According to PBEsol, Mg₂Cd₂ZnSe₅ in Imm2 (remark: doubtful) has an orientationally averaged electronic relative permittivity ε_r,∞ of 6.278, a direction-averaged lattice contribution to the thermal conductivity at room temperature of 5.081 W/m·K, an average lattice thermal conductivity of the isotopically pure crystal at room temperature of 5.206 W/m·K and a static refractive index n(0) averaged over directions of 2.506.

According to AM05, Ga₃SiCN₃ in Pm has a calculated E_g of 2.6 eV.

According to r²SCAN, CaAuAl in P6̄2m has a density of states within about 0.2 eV of the Fermi energy of 0.537 states/eV per atom.

According to r2SCAN+D3(BJ)-ATM, Rb₂AgRhH₆ in P3̄m1 has a ΔH_f of -0.3 eV per atom.

According to PET-OMat-S (machine-learned potential), K2TeS2 in Cmc21 (on the lattice of Rb2TeS2) has a lowest q = 0 optical phonon frequency ν_opt (minus sign if imaginary) of 10.96 cm^-1.

According to PET-OMAD-S (machine-learned potential), MgZn₃Se₃Te in Amm2 ((001)-plane biaxial strain: +3%) has an average volume per atom of 25 A^3/atom.

At the DD-RSH-CAM level, ScZnAlO₄ in R3m (+1.2% [0001] uniaxial strain) shows a calculated E_g of 6.5 eV.

At the PBEsol level, InGaAl3As5 in Imm2 shows a calculated E_g of 0.9 eV.

At the r²SCAN level, In₃AlAs₂SbP in Cm shows an electron effective mass m* of 0.06 mₑ.

At the r2SCAN-L level, titanium nitride bromide (TiNBr) in R3̄m (-3% [112̄0] uniaxial strain, lateral dimensions fixed) shows a calculated E_g of 0.6 eV.

At the r²SCAN level, RbCaIrH₆ in F4̄3m shows a ρ_calc of 4.651 g cm⁻³, a nearest-neighbor distance averaged over all atoms of 1.913 Å, a cell length a of 7.733 Å and an average nearest-neighbor distance at the 12-coordinate Rb site of 2.746 Å.

At the mBEEF level, HfCuSn in P6₃mc shows an average volume per atom of 18 A^3/atom.

At the r²SCAN level, η-manganese(II) nitride (-0.8% [001] uniaxial strain) shows a cell length a of 2.966 Å, a c of 11.96 Å, a ρ_calc of 6.086 g cm⁻³, a nearest-neighbor distance averaged over all atoms of 1.983 Å, a smallest first-neighbour distance of nitrogen of 1.922 Å and a maximum distance from N to its first-shell neighbors of 2.098 Å. As measured, unstrained Mn3N2 (tetragonal, I4/mmm) has a = 2.974, c = 12.126 Å.

According to TASK, Ba4SrAu2S8 in I4/mmm has a hole conductivity effective mass (directional harmonic mean) of 0.608 mₑ.

According to G0W0+BSE, CaTl2I4 in C2/m has an index of refraction n at a wavelength of 589 nm accounting for electron-hole attraction of 2.325.

According to MS1, Ti₃AuN in Pm3̄m ((001)-plane biaxial strain: +3%) has an average volume per atom of 14 A^3/atom.

According to HSE06, ZrRu₂Sn in Fm3̄m (remark: doubtful) has a calculated minimum vertical band gap of 0.576 eV.

At the rVV10 level, ordered Zr₀.₅Ti₀.₅Se₃ in Pm shows a density of states within about 0.4 eV of the Fermi energy of 0.173 states/eV per atom, a polycrystalline shear modulus in the Voigt-Reuss-Hill approximation of 17.90 GPa, a Young's modulus E in the Hill approximation of 45.99 GPa, a highest Gamma-point phonon wavenumber of the calculated cell of 301.2 cm^-1, an alloy formation enthalpy from the P21/m parent compounds ZrSe₃ and TiSe₃ of 10.54 meV per atom and a Hill-averaged Poisson ratio of 0.285.

At the MACE-MPA-0 (machine-learned potential) level, BeAg2SnTe2Se2 in C2 shows an average volume per atom of 28 A^3/atom.

At the PBEsol level, Rb₂FCl in R3̄m shows a lowest q = 0 optical phonon frequency ν_opt (minus sign if imaginary) of 65.67 cm^-1.

According to HSE06+D3(BJ), BTeF in R3m has a calculated E_g of 2.6 eV.

According to r2SCAN+rVV10, 3R-WS2 in R3m has a calculated E_g of 1.2 eV. Experiment gives it an optical gap of 2.07 eV (3R).

At the r2SCAN+rVV10 level, LaYRhPd in Amm2 shows an average volume per atom of 23 A^3/atom.

At the HSE06 level, ScAgO in P4/nmm (same cell size and shape as LuAgO) shows a density of states within about 0.2 eV of the Fermi energy of 0.213 states/eV per atom.